Computed values

DFT-r2SCAN predicts that tantalum(III) nitride(110) [No. 225] (15.5 Å slab, a cut that shares one atomic plane's atoms between the two sides, with N outermost on one side and Ta on the other, reconstructed in a cell of 3.11 × 8.79 Å, on the side cut with Ta outermost, for the Ta atom 0.50 Å below the outermost atom) (remark: in r2SCAN the structure is unstable, or nearly so, even before it's strained; may depend on the slab's thickness; r2SCAN probably overstates the clean faces' magnetism; the clean faces are a reconstruction, which may need heat to form; the slab may have begun to change phase, so it may depend on the thickness; the slab has begun to turn into another phase) has a QTAIM atomic charge of 0.48 e and a shortest Ta-N interatomic distance of 1.992 angstrom.